First-principles data

formula  symmetry  system  method  remark  result
(312) twin boundary in rutile SnO2  -  -  r2SCAN  not checked against measurements; a lower structure may exist; may depend on the cell's size  W_sep (work of separation) 2.00 J m⁻²
the gas-phase protolysis Cu(acac)2 + HI → Cu(acac)I + Hacac  -  Hacac: acetylacetone (enol), acac: acetylacetonate  ωB97X-D3(BJ)  -  entropy of activation at 298 K with respect to the free reactants (doublet channel, 1 bar standard state) -155.2 J/(mol K); change in zero-point energy on going from the free reactants to the doublet transition state 9.0 kJ/mol
the reaction C2H5* → C2H4* + H* on Al-terminated Al3Ta(110)  -  -  r²SCAN+rVV10//rev-vdW-DF2  the same calculation in rev-vdW-DF2 missed its lab check  E_TS − E_IS, with the adsorbed reactant as initial state 1.37 eV
C on O's site with added F near the interface of amorphous SiO2 on amorphous InGaZnO4 (model 2)  -  2.0 Å into the amorphous InGaZnO4 from interface 1  HSE06  one site in one model; includes a wider rearrangement of the stack; an unsure charge correction; not checked against measurements  energy of reaction for passivation, atoms referenced to F2 molecules, Fermi energy at midgap of a-InGaZnO4 (negative = exothermic) -1.59 eV; ΔE of the reaction defect + HF → passivated defect + 1/2 H2 at E_F = midgap of amorphous InGaZnO4 (ΔE < 0 exothermic) 1.31 eV
O at the coincidence interface of Cu(111) with N-terminated wurtzite AlN(000-1)  -  one solute atom per 0.72 nm², matched at 13:9 surface cells, rotated by 13.9°, AlN strained by -2.2% and -2.2%  PBEsol  not checked against measurements; an idealized interface, with no sites tried inside the AlN; a lower, rearranged form isn't counted  min E_seg vs. interstitial solute in bulk Cu (E_seg < 0: segregation favored) -1.06 eV
Y-doped 180° (010) domain wall (Y on the Hf site) in the polar orthorhombic Pca2_1 phase of Hf0.5Zr0.5O2  -  with the tetragonal pattern kept and the polar layers in register, cations ordered in planes that alternate along c, at +1% biaxial strain across the polar axis, charge -1, defect at (0, 0, 0) of the non-polar parent's cell, one defect per 53 Å² of wall, wall moving with oxygen staying in its cation tetrahedron  PBEsol on r²SCAN+rVV10 geometries  not checked against measurements; uncorrected for its images' field, which can attract the wall  overall activation energy for the domain wall to cross the defect, easier direction 0.292 eV; maximum cumulative energy rise as the domain wall passes the defect, harder direction 0.300 eV
melt-quenched amorphous InGaZnO4 (quench rate 3 K/ps)  -  Ga atom (bonded to 4 O; 2.28 Å from the defect) at interstitial H (charge -1; as a hydroxyl; nearest metals Ga at 2.3 Å, Ga at 2.5 Å, In at 2.7 Å, In at 2.9 Å and Ga at 2.9 Å)  HSE06 on r²SCAN geometries  such values missed their lab check; a learned potential made the glass; it may ionize in a larger cell; metals trap two of the electrons, and in HSE06 such forms are almost never as stable as charge +1; includes a lasting rearrangement of the glass  ⁷¹Ga quadrupole coupling C_Q (eQV_zz/h) -22.3 MHz
surface reaction SiHI3* → SiHI2* + I* on the Si-terminated IrSi(011) surface (axes b < a < c)  -  -  rev-vdW-DF2  it probably has a faster way to split; a reactant or product has no intact minimum  length of the breaking Si-I bond in the transition state 3.66 angstrom; abs(ν_imag) at the TS, rigid slab 23 cm^-1; net adsorbate charge at the transition state from Bader analysis -0.36 e
Mn substituting for Sc at the Σ5 (310)[001] symmetric tilt grain boundary in L1_2-Al3Sc  -  substituting for Sc 2.2 Å from the boundary plane, one solute atom per 1.06 nm²  r2SCAN  not checked against measurements  E_seg relative to a substitutional site in bulk Al3Sc (negative if bound) -0.29 eV
tetragonal (P42/nmc) Hf0.5Zr0.5O2 with uncompensated vacancies on 1.56% of the O sites  -  clamped to the polar phase's (111) plane at 0% biaxial strain, in its own lowest orientation, one quasi-random Hf16Zr16O63 cell  r²SCAN+rVV10  -  effective coordination number of hafnium 6.6; mean bond length at Hf sites 2.139 angstrom; effective coordination number of zirconium 6.5; mean bond length at Zr sites 2.153 angstrom; effective coordination number of oxygen 3.3; mean bond length at O sites 2.145 angstrom
SiO2/Si(001) interface  -  Si atom (bonded to 3 O at 1.62 to 1.63 Å and 1 Si at 2.40 Å; 1.3 Å from the defect's centre; 2.4 Å into the amorphous SiO2 from the interface) at an O vacancy (charge 0; 1.4 Å into the amorphous SiO2 from the interface) in a stack  HSE06  one small model of the interface  ground-state Si partial charge from intrinsic atomic orbitals 1.43 e
CH3C(CH3)CH3(a) → CH3C(CH2)CH3(a) + H(a) on the Si-terminated (112) face of the tetragonal polymorph of WSi2  -  -  RPBE//rev-vdW-DF2  not checked against measurements  energy change of the surface reaction, each species adsorbed on its own 0.34 eV
the third transition state in the aqueous cleavage of the Si-Si bond of SiH2(SiH3)-SiH3 (a cluster model of silicon) by OH⁻  -  3 further explicit waters, etchant at 1 mol/L, associative path; at this point: H transfer  ωB97M-V/SMD//B3LYP-D4  -  IAO net charge q(Si) of the central atom 0.83 e; IAO charge on the leaving Si -0.08 e
fragmentation of gaseous AlOF2⁺ to AlOF⁺ and a neutral F atom  -  -  ωB97M-V//ωB97X-D3(BJ)  not checked against measurements  dissociation energy D_0 3.13 eV
MgAl2O4 spinel  Fd-3m, no. 227  C(Mg) center, with the pure elements as reservoirs  HSE06  not checked against measurements  midgap formation energy 7.60 eV; stable charge state q at midgap E_F 2 e; E_f(q = +2, E_F = E_VBM) 0.42 eV; E_f(q = 0, E_F = E_VBM) 9.62 eV; E_f(q = -1, E_F = E_VBM) 14.91 eV; E_f(q = -2, E_F = E_VBM) 20.59 eV
the aqueous reaction C6H15FSi4 (SMILES F[Si]12C[SiH]3C[SiH](C[SiH](C3)C1)C2) + H2O → C6H17FOSi4 (SMILES C[SiH]1C[SiH]2C[SiH](C1)C[Si](O)(F)C2)  -  undissociated molecules at 1 mol/L in pure water, no explicit solvent  ωB97M-V/C-PCM//B3LYP-D4  checked against only a few measurements  Gibbs free energy of reaction at 25 °C -60.0 kJ/mol
the gas-phase dissociation PEt3⁺ → PEt2 + C2H5⁺  -  -  ωB97M-V//ωB97X-D3(BJ)  not checked against measurements  dissociation energy D_0 3.50 eV
gas-phase dissociative electron attachment e⁻ + CoCl2(NHMe2) → CoCl(NHMe2)⁻ (as loosely held pieces) + Cl  -  -  ωB97M-V//ωB97X-D3(BJ)  not checked against measurements  thermochemical onset at 0 K 3.77 eV
α-As2Te3  C2/m  interstitial Si  r²SCAN+rVV10  -  closest silicon–arsenic distance, charge state +2 2.39 angstrom
aqueous cleavage of the Si-N bond of Si(OSi(OH)3)(OH)2-NHSiH3 (a cluster model of nitride with silica on it) by HF2⁻  -  3 further explicit waters, etchant at 1 mol/L, an alternative to the lowest path found, associative path  r²SCAN-D4/SMD//B3LYP-D4  this method missed its lab check; ωB97M-V's Si-N barriers are far below those from measured etch rates  effective activation Gibbs energy at 25 °C (maximum rise above the lowest preceding minimum, reactants included) 38.6 kJ/mol
H/β-Si3N4(0001) (single adatom, clean surface)  -  -  PBEsol  not checked against measurements; the surface is metastable, as it has a lower form  ΔE_ads from the free atom (negative = exothermic) -3.300 eV
diamond cubic Si  -  B(Si)-Fe(i) complex, charge +1, spin 2, about Cs symmetry, nucleus: Si with 1 B at 2.14 Å, 3 Si at 2.37 to 2.45 Å and 1 Fe at 2.64 Å, 2.64 Å from the atom with the most spin  r²SCAN on HSE06 geometries  the isotropic part lacks core polarization  Fermi-contact hyperfine coupling a for silicon-29 -4.18 MHz; ²⁹Si anisotropic hyperfine parameter b (with A∥ = a + 2b) -0.62 MHz
the aqueous reaction HF + In(OH)2(OInF2(H2O))(H2O) → InF3(H2O) + In(OH)3(H2O)  -  undissociated molecules at 1 mol/L in pure water, no explicit solvent  DLPNO-CCSD(T)/CBS//B3LYP-D4 plus ωB97M-V/SMD solvation  checked against only a few measurements; the continuum hydrates HF too weakly  Gibbs free energy of reaction at 25 °C 10.3 kJ/mol
the gas-phase dissociation BHMeCl → BHCl + CH3  -  -  CCSD(T)//ωB97X-D3(BJ)  not checked against measurements  BDE at 0 K 4.47 eV
scission of a ring bond in cyclo[C(O)CCHCHCH]*, yielding CHCHCHCCO*, on Cu(111)  -  -  non-spin-polarized r²SCAN+rVV10//rev-vdW-DF2  the same calculation in rev-vdW-DF2 missed its lab check; these minima needn't be the lowest  intrinsic forward barrier from the minimum immediately before the transition state 1.462 eV; transition-state energy relative to the local minimum just after it on the reaction path 0.673 eV
an extra Cu atom in porous organosilicate glass (SiCOH) with two methyl groups to three Si  -  charge +1, mean over cells  r²SCAN+rVV10 on r²SCAN geometries  not checked against measurements; the glass is a bond-switching model  barrier to diffuse 10 Å from its lowest-energy site 0.90 eV
substitutional Mn on the Zr site in freestanding 1T-ZrSe2 monolayer  -  -  rev-vdW-DF2  a lower bound, as the guest's own compounds aren't counted; not checked against measurements  neutral defect formation energy under Zr-rich conditions, with μ_Mn referenced to α-Mn 3.30 eV; neutral defect formation energy under Se-rich conditions, with μ_Mn referenced to α-Mn -0.60 eV
a single W adatom on one layer of pseudomorphic W on Ru(0001)  -  -  r²SCAN+rVV10  the added element's arrangement is assumed  d_min(adatom–W) at the lowest-energy adsorption site 2.47 angstrom; height above the topmost atom of the clean surface at the most stable adsorption site 1.88 angstrom; Bader charge in the ground-state adsorption site -0.07 e; adatom spin moment magnitude (Hirshfeld) at the preferred adsorption site 0.00 Bohr magnetons
a-InGaO (In:Ga = 1:5)  -  O atom (bonded to 2 In and 2 Ga; 3.51 Å from the defect) at an O vacancy holding one H (charge +1; as H on metal; the missing O was bonded to 3 Ga; nearest metals Ga at 1.9 Å, Ga at 2.1 Å, Ga at 2.3 Å, In at 3.0 Å and Ga at 3.4 Å)  LAK on r²SCAN geometries  such values missed their lab check; a learned potential made the glass  nuclear quadrupole coupling constant C_Q of ¹⁷O 1.75 MHz
Ni_Rh in Rh(110) (site depth 1.2 Å)  -  -  rev-vdW-DF2  this method missed its lab check on pure metals  ΔE_subst with ferromagnetic Ni(s) as source and Rh(s) as sink 0.16 eV; ΔE_seg (this site minus the equivalent site at 5.2 Å depth) 0.01 eV
indium-doped silicon (Fd-3m) with a substitutional dopant concentration of 9.2×10²⁰ cm⁻³ (1.85 at.%)  -  periodic array of neutral dopants, at the undoped r2SCAN lattice, no spin-orbit coupling  TASK on r²SCAN geometries  not checked against measurements; one dopant per cell can't show mixed charge states  free holes per dopant 1
H2SO4-promoted Si–N hydrolysis of the silicon nitride model cluster Si(NH2)3-NHSiH3 in water  -  3 further explicit waters, etchant at 1 mol/L, its parts already together, associative path  B3LYP-D4/C-PCM  this method missed its lab check; probably overstates the barrier, as another protonated group would leave first; another path, with a much lower barrier, may be taken instead; ωB97M-V's Si-N barriers are far below those from measured etch rates  ΔG at 25 °C from the lower to the upper of the two points defining the ωB97M-V barrier 40.7 kJ/mol